First-principles data

Compound; Space group; Theory; Local magnetic moment on Ce [μ_B]
CsCe2Cl6; P-31m, trigonal; r2SCAN+U; 1.38